crystal	symmetry	case	theory	ground-state Bader charge of Cd [e]	Bader charge difference Δq of Cd (defective minus pristine crystal) [e]
zinc-blende cadmium telluride	F$\bar{4}$3m	H interstitial ($\mathrm{H_{i}}$), charge +1, atom: Cd with 3 Te at 2.77 Å, 2.4 Å from the defect	r²SCAN	0.57	-0.03